TASK run on phosphorus substituting for germanium with added hydrogen close to the interface between GeO2 and Ge(001), z = 3.6 Å into Ge, with z = 0 at interface 1 (remark: one site in one model; one charge is only metastable; the same calculation in HSE06 missed its lab check) finished: E(+2/+1) − EV, with EV of Ge = -0.60 eV, E(+1/0) − EV, with EV of Ge = -0.29 eV